| formula | symmetry | case | functional | remark | result |
|---|---|---|---|---|---|
| CdHg4STe4 | Imm2 | (100) facet, d_slab = 6.8 Å | PET-OMat-S (machine-learned potential) | - | surface energy 0.14 J m⁻² |
| W2Pt6Cu3Ag | I4mm | - | DFT (PBEsol) | - | D(E) averaged from about 0.4 eV below to about 0.4 eV above EF 0.624 states/eV per atom; formation energy referenced to the P4/mmm phases of WPt3Cu2 and WPt3Ag2 13.84 meV/atom |
| SnPt2Se6 | P-31m | atomically thin sheet, 1-layer-thick film | HSEsol | - | valence band maximum below the vacuum level 6.35 eV |
| Hf2NbCN2 | I4mm | (110) facet, d_slab = 11.2 Å | r2SCAN meta-GGA | - | vacuum work function 2.73 eV |
| PdAg3 | P6_3/mmc | (10-11) facet, d_slab = 10.1 Å | optB86b-vdW | - | D(E) averaged from about 0.2 eV below to about 0.2 eV above EF 0.265 states/eV per atom |
| AgSO4 | I-4 | (100) facet, d_slab = 5.9 Å | DFT-LDA | - | surface energy 0.31 J m⁻² |
| SrAu2SiSe4 | I222 | (010) facet, d_slab = 15.4 Å | HSE06 hybrid DFT | - | surface energy 0.34 J m⁻² |
| TiIrSi | Pnma | Co dopant on a Ti site (CoTi), site fraction 1/8 | r2SCAN meta-GGA | - | D(E) averaged from about 0.4 eV below to about 0.4 eV above EF 0.552 states/eV per atom; degree of spin polarisation around EF 6.43 %; total spin magnetic moment of the cell 1.764 Bohr magnetons; largest local magnetic moment (spin contribution) 1.719 Bohr magnetons |
| Ba2VS4 | I4/mmm | In dopant on a vanadium site (In_V), site fraction 1/5 | HSE06 hybrid DFT | doubtful: it includes the strain energy of another functional's geometry | substitution energy E_sub 1.34 eV |
| Cs2WBr6 | Fm-3m | (110) facet, d_slab = 11.2 Å | r2SCAN meta-GGA | - | surface energy 0.12 J m⁻² |
| Rb2LiCrI6 | P-3m1 | (10-10) surface, 6.8 Å film | r²SCAN+SOC | - | EA 4.08 eV |
| Ti4Nb2CN5 | C2/m | Cl dopant on a N site (ClN) (site 3 of 3), site fraction 1/15 | TM | doubtful: it includes the strain energy of another functional's geometry | substitution energy E_sub 3.55 eV |
| MgYPd4Sn2 | R-3m | (11-20) facet, d_slab = 9.2 Å | HSE06 hybrid DFT | doubtful | D(E) averaged from about 0.2 eV below to about 0.2 eV above EF 0.378 states/eV per atom |
| Ag2BiSbO2S2 | Imma | - | HSE06+D3 | - | avg. distance from Sb to its 4 NNs 2.184 Å |
| TaNb7N4 | P3m1 | B dopant on a N site (BN) (site 2 of 4), site fraction 1/16 | r2SCAN meta-GGA | - | cell length a 3.125 Å; cell parameter along the c axis 19.46 Å; average of the 6 shortest interatomic distances from the doping site 2.202 Å; relative change in mean atomic volume 0.466 % |
| Ba2IrAuGe | P4/nmm | - | DFT (PBEsol) | without LO-TO splitting | highest Γ-point phonon frequency 216 cm^-1 |